Formula; Space group; System; Theory; Remark; Result
Pt2Rh4Sc2B; I4/mmm; substitutional Cl impurity at the B site (ClB), 1-in-4 replacement; r2SCAN+rVV10; -; density of states within about 0.4 eV of the Fermi level 0.586 states/eV per atom
ZrSc12Mg3; P4/mmm; substitutional Cd impurity at the Sc site (CdSc) (site 2 of 5), 1-in-24 replacement; SevenNet-0 (machine-learned potential); -; substitution energy -0.47 eV
GaMnMoC; P-3m1; -; LDA; doubtful: it includes the strain energy of another functional's geometry; formation energy -0.17 eV/atom
SrLi2GeS4(100); I-42m; 6.5 Å thin film; PBEsol; -; "mean distance to the nearest neighbour 2.346 Å; distance between the film's outermost nuclei 6.087 Å; shortest distance between two atoms 2.187 Å"
AgPdSc2; P4/mmm; -; PET-MAD-S 1.6 (machine-learned potential); -; "shear modulus (Hill average) 36.70 GPa; Young's modulus (Hill average) 96.71 GPa; elastic constant C11 128.0 GPa; elastic constant C12 66.61 GPa; elastic constant C13 69.50 GPa; elastic constant C33 128.9 GPa"
Al5CoMn4; P4/mmm; -; r2SCAN; -; volume 13.0 Å³/atom
Pt5Sc; P6/mmm; -; r2SCAN; -; volume 17.6 Å³/atom
IrRu2Hf3; P4/mmm; -; PBEsol; -; volume 16.7 Å³/atom